interstitial C near the interface of SiO2 on the polar faces of 4H-SiC (0.6 Å into the amorphous SiO2 from interface 2, the C face, (000-1), of 4H-SiC against SiO2, bonded to 1 C + 2 O at charge +2, bonded to 1 C + 1 H + 1 O + 1 Si at charge -2) was studied in HISS (remark: one site in one model; shallow levels aren't counted; includes a wider rearrangement of the stack), where its stable charge state at the VBM of 4H-SiC equals 2 e and its stable charge state at the CBM of 4H-SiC equals 0.00 e.